Simulation summary

CsInHgSe2 (Cmme) by LDA+SOC → theoretical band gap 0.00 eV
TaNb2VN4 (Pmm2), +3% biaxial strain in the (001) plane by PET-OMAD-S+D3(BJ) (machine-learned potential) → lowest optical phonon at the zone centre (negative if imaginary) 163.2 cm⁻¹
monoclinic PdCo$_3$Ge$_4$ (C2/m, #12) by SevenNet-0 (machine-learned potential) → bulk modulus 147 GPa
tetragonal K$_3$CsCl$_8$F$_4$ (I4/mmm, #139) by PET-MAD-S 1.6 (machine-learned potential) → shear modulus (Hill average) 5.99 GPa, Young's modulus (Hill average) 16.49 GPa, elastic constant C11 33.84 GPa, elastic constant C12 14.71 GPa, elastic constant C13 6.16 GPa, elastic constant C33 90.45 GPa
rhombohedral Fe$_9$Hf$_2$Sc (R$\bar{3}$m, #166) by r2SCAN → formation energy -0.15 eV/atom
cubic GaMoF$_6$ (Fm$\bar{3}$m, #225) by PBEsol → theoretical band gap 0.88 eV
cubic NbSrF$_6$ (Fm$\bar{3}$m, #225), under uniaxial strain of -3.6% in the [110] direction, other dimensions fixed by PET-OMat-S (machine-learned potential) → energy relative to the unstrained cell 6.884 meV/atom, uniaxial stress, positive in tension -2.855 GPa
trigonal MoWNbS$_6$ (P3m1, #156) by r2SCAN+D3(BJ) → volume 18.2 Å³/atom
cubic RuScNaH$_6$ (F$\bar{4}$3m, #216), same cell size and shape as NaLaRuH$_6$ by SCAN+rVV10 (remark: doubtful) → hole mass (harmonic mean over directions) 8.218 m_e
rhombohedral Zn$_2$Hg$_2$MgSe$_5$ (R3m, #160) by r2SCAN → volume 26.1 Å³/atom
cubic In$_7$Te (Fm$\bar{3}$m, #225), under uniaxial strain of +1.5% in the [110] direction, other dimensions fixed by PBEsol (remark: doubtful: the k-mesh, or the interpolation on it, may be too coarse) → density of states within about 0.2 eV of the Fermi level 0.385 states/eV per atom, energy relative to the unstrained cell 1.232 meV/atom, uniaxial stress, positive in tension 0.957 GPa
Fe5Pt6Mn (Cmmm) by r2SCAN → density 14.76 g/cm³, mean distance to the nearest neighbour 2.657 Å, lattice constant a 3.904 Å, lattice constant b 11.71 Å, lattice constant c 7.406 Å, mean distance from the Mn site to its 12 nearest neighbours 2.744 Å
orthorhombic AlIrO$_4$ (Pmmn, #59) by r2SCAN → volume 9.8 Å³/atom
cubic AlRh$_2$Ti (Fm$\bar{3}$m, #225), same cell size and shape as TiCo$_2$Al by r2SCAN+SOC → density of states within about 0.2 eV of the Fermi level 0.658 states/eV per atom
hexagonal WC (P6$_3$/mmc, #194) by LDA → density of states within about 0.2 eV of the Fermi level 0.278 states/eV per atom, shear modulus (Hill average) 274.7 GPa, Young's modulus (Hill average) 677.0 GPa, energy relative to the WC type structure 208.7 meV/atom, Poisson's ratio (Hill average) 0.232, longitudinal speed of sound in a polycrystal 7.039 km/s; vs measured: WC (P-6m2): shear modulus = 270 GPa (ceramic, typical value), Young's modulus = 710 GPa, Poisson's ratio = 0.22 (298 K), longitudinal speed of sound = 7.04 km/s (ceramic, hot-pressed, 2.8 wt% W2C, about 1% porosity)
Zr2SiC (P63/mmc) by r2SCAN → volume 16.2 Å³/atom
orthorhombic ordered PbS$_{0.6}$Se$_{0.4}$ (Immm, #71) by PBEsol → lowest optical phonon at the zone centre (negative if imaginary) 30.42 cm⁻¹
trigonal HgSnSe$_2$ (P3m1, #156) by HSE06 → theoretical smallest direct gap 0.375 eV, hole mass (harmonic mean over directions) 0.134 m_e
LiLa2FeO6 (R-3), -0.75% uniaxial strain along [0001] by HSE06 (remark: not the ground state) → mean transverse strain 0.222 %
Bi4SeSTe4 (Pm, monoclinic) by r2SCAN+D3(BJ) → mean electron effective mass 0.20 m_e
trigonal ordered In$_{0.5}$Al$_{0.5}$Sb (P3m1, #156) by evGW0@r2SCAN → theoretical band gap 1.29 eV
monoclinic C$_4$H$_9$N$_5$ (C2/c, #15), (001) plane strained biaxially by -0.5% by HSE06+D3 → lattice constant a 15.94 Å, lattice constant b 6.070 Å, lattice constant c 12.74 Å, density 1.381 g/cm³, mean distance to the nearest neighbour 1.150 Å, shortest distance from H to its first shell of neighbours 1.065 Å
orthorhombic GaB$_2$As$_3$ (Imm2, #44) by PBEsol → hole mass (harmonic mean over directions) 0.204 m_e
trigonal In$_2$B$_6$N$_5$P$_3$ (P3m1, #156) by HSE06 → theoretical band gap 0.00 eV
monoclinic Au$_2$C$_2$N$_2$SeS (Pm, #6) by HSE06 → theoretical smallest direct gap 3.390 eV, hole mass (harmonic mean over directions) 0.918 m_e
triclinic CuAs$_2$O$_6$ (P$\bar{1}$, #2), uniaxial strain ε = -0.8% along [010] by r2SCAN+D3(BJ) → theoretical band gap 1.60 eV
orthorhombic SbInO$_3$ (Pnma, #62) by HSE06 → longest distance from Sb to its first shell of neighbours 2.043 Å
tetragonal ReCs$_3$O$_4$ (I$\bar{4}$2m, #121) by MACE-MPA-0+D3(BJ) (machine-learned potential) (remark: doubtful: it relaxed to a cell whose proportions differ from the given one's by over 8%) → elastic constant C44 8.95 GPa, Poisson's ratio (Hill average) 0.372, longitudinal speed of sound in a polycrystal 2.679 km/s, transverse speed of sound in a polycrystal 1.208 km/s, elastic Debye temperature 141.4 K
cubic Sn$_2$La$_2$O$_7$ (Fd$\bar{3}$m, #227) by r2SCAN → volume 14.0 Å³/atom
tetragonal Sn$_2$PbCaO$_6$ (P4/mmm, #123) by r2SCAN+rVV10 (remark: doubtful: it includes the strain energy of another functional's geometry) → formation energy -2.05 eV/atom
GeSeTe (P1) by rev-vdW-DF2 → lowest optical phonon at the zone centre (negative if imaginary) 38.88 cm⁻¹
tetragonal Ga$_3$ZnCa (I$\bar{4}$m2, #119) by r2SCAN+SOC → density of states within about 0.2 eV of the Fermi level 0.193 states/eV per atom